Calculated properties

We ran DFT (PBEsol) on orthorhombic Fe3CoPtNi3 (space group Fmmm) and found that its average DOS within approximately ±0.4 eV of the Fermi level is 0.924 states/eV per atom, its spin polarisation in the vicinity of the Fermi level is -36.98 %, its modulus of rigidity (Hill average) is 101.1 GPa, its E_VRH is 263.8 GPa, its maximum local spin moment is 2.740 μB and its polycrystalline Poisson's ratio ν (Hill average) is 0.305.
We ran r2SCAN meta-GGA on monoclinic Sn4S2OSe3Te2 (space group Pm) and found that its average DOS within approximately ±0.4 eV of the Fermi level is 0.212 states/eV per atom.
We ran r2SCAN meta-GGA on Ba2AgCu (space group R3m) and found that its average DOS within approximately ±0.4 eV of the Fermi level is 0.747 states/eV per atom.
When Sr_Ba in hexagonal BaMgAu (space group P-6m2) (substitution level 1/8) is calculated with HSE06 hybrid DFT, the average DOS within approximately ±0.4 eV of the Fermi level is 0.651 states/eV per atom.
When Ir_Pt in orthorhombic LaPtAuGa2 (space group Cmme) (substitution level 1/6) is calculated with DFT (PBEsol), the average DOS within approximately ±0.4 eV of the Fermi level is 0.578 states/eV per atom.
We ran r2SCAN+SOC on Cd substituting for Al (site 2 of 4) in ScHf3Al8 (space group Cm) (1 in 24) and found that its average DOS within approximately ±0.4 eV of the Fermi level is 0.344 states/eV per atom.
We ran DFT (PBEsol) on Pb_Mg in Heusler MgNi2In (substitution level 1/8) and found that its average DOS within approximately ±0.4 eV of the Fermi level is 0.582 states/eV per atom.
We ran DFT (PBEsol) on Va_Zr^0 in ordered ReO3-type FeZrF6 (supercell of 32 atoms) and found that its average DOS within approximately ±0.4 eV of the Fermi level is 0.373 states/eV per atom, its spin polarisation in the vicinity of the Fermi level is -31.63 %, its total magnetization of the cell is 18.35 μB and its maximum local spin moment is 3.825 μB.
We ran DFT (PBEsol) on rocksalt indium phosphide (remark: doubtful) and found that its average DOS within approximately ±0.4 eV of the Fermi level is 0.408 states/eV per atom.
When tetragonal SrRhGe2Si (space group I4mm) is calculated with HSE06 hybrid DFT, the average DOS within approximately ±0.4 eV of the Fermi level is 0.309 states/eV per atom.
When Pd_Si in tetragonal Hf3Si2 (space group P4/mbm) (12.5% Pd-doped) is calculated with r2SCAN meta-GGA, the average DOS within approximately ±0.4 eV of the Fermi level is 0.697 states/eV per atom.
When Ti2IrNiCu2Al2 (space group P-4m2) is calculated with r2SCAN+rVV10, the average DOS within approximately ±0.4 eV of the Fermi level is 0.535 states/eV per atom.
We ran MS-B86bl on Br_S (6-fold site) in hexagonal Nb3S4 (space group P6_3/m) (substitution level 1/16) and found that its average DOS within approximately ±0.4 eV of the Fermi level is 0.407 states/eV per atom.
When trigonal Ga7AlN5P3 (space group P3m1) is calculated with r2SCAN meta-GGA, the average DOS within approximately ±0.4 eV of the Fermi level is 0.041 states/eV per atom.
We ran DFT (PBEsol) on Mg_Mn (6-fold site) in rhombohedral Cr3Mn3Te8 (space group R-3m) (substitution level 1/6) and found that its average DOS within approximately ±0.4 eV of the Fermi level is 0.452 states/eV per atom, its spin polarisation in the vicinity of the Fermi level is 5.61 %, its total magnetization of the cell is 40.9 μB and its maximum local spin moment is 4.102 μB.
When Li substituting for Zn in Rh4ZnGe2 (space group P4/mmm) (1 in 4) is calculated with r2SCAN+rVV10, the average DOS within approximately ±0.4 eV of the Fermi level is 0.366 states/eV per atom.
We ran r2SCAN meta-GGA on Al_Hf^0 (6-fold site) in rhombohedral Hf2Al2Si2C5 (space group R3m) (supercell of 44 atoms) and found that its average DOS within approximately ±0.4 eV of the Fermi level is 0.120 states/eV per atom.
We ran r2SCAN meta-GGA on orthorhombic Sc4SbTe3 (space group Cmmm) and found that its average DOS within approximately ±0.4 eV of the Fermi level is 0.674 states/eV per atom.
When a neutral Rh vacancy (next to 3 Cu, 6 Rh and 5 Ti) in Ti2Rh3Cu (space group P-3m1) (36-atom cell) is calculated with HISS, the average DOS within approximately ±0.4 eV of the Fermi level is 0.248 states/eV per atom.
We ran vdW-DF3-opt2 on Si3C2Ge (space group Pmn21) and found that its average DOS within approximately ±0.4 eV of the Fermi level is 0.117 states/eV per atom.
When orthorhombic Ni5Al3 (space group Cmmm) is calculated with optB88-vdW, the average DOS within approximately ±0.4 eV of the Fermi level is 0.448 states/eV per atom.
When Ru substituting for Co (next to 6 Co, 1 Mg and 7 Ti) in MgTi3Co4 (space group R-3m) (1 in 16) is calculated with DFT (PBEsol), the average DOS within approximately ±0.4 eV of the Fermi level is 0.755 states/eV per atom, the spin polarisation in the vicinity of the Fermi level is 19.14 %, the total magnetization of the cell is 5.804 μB and the maximum local spin moment is 0.588 μB.
We ran DFT (PBEsol) on AuCr4GaS8 (space group F-43m) (remark: not the ground state; doubtful: the moment doesn't fit the electron count, so bands are partly filled on this k-mesh) and found that its average DOS within approximately ±0.4 eV of the Fermi level is 0.271 states/eV per atom, its spin polarisation in the vicinity of the Fermi level is 74.30 % and its maximum local spin moment is 2.713 μB.
We ran r2SCAN-L on Ti3AlC (space group Pm-3m) and found that its average DOS within approximately ±0.4 eV of the Fermi level is 0.691 states/eV per atom.